DFT results

PtSr₂BaO₆ (P2₁/c, No. 14) by r²SCAN => 5d-projected local density of states at the Fermi level per eV per barium atom 0.096, 4d-projected local density of states at the Fermi level per eV per strontium atom 0.084, 5d-projected local density of states at the Fermi level per eV per platinum atom 1.60, 2p-projected local density of states at the Fermi level per eV per oxygen atom 0.43
AuScBa (P4/nmm, No. 129) by r²SCAN => 5d-projected local density of states at the Fermi level per eV per barium atom 1.50, 3d-projected local density of states at the Fermi level per eV per scandium atom 1.26, 5d-projected local density of states at the Fermi level per eV per gold atom 0.059
Zn₂SrSi₂ (P4/nmm, No. 129) by r²SCAN => 4d-projected local density of states at the Fermi level per eV per strontium atom 0.13, 3d-projected local density of states at the Fermi level per eV per zinc atom 0.013, 3p-projected local density of states at the Fermi level per eV per silicon atom 0.31
MnTiHf (Amm2, No. 38) by r²SCAN => 5d-projected local density of states at the Fermi level per eV per hafnium atom 0.84, 3d-projected local density of states at the Fermi level per eV per titanium atom 1.03, 3d-projected local density of states at the Fermi level per eV per manganese atom 0.69